Computed values

Ru₂LaCaGe₂ in Pmma, No. 51 by DFT-r2SCAN -> volume 21.5 Å³/atom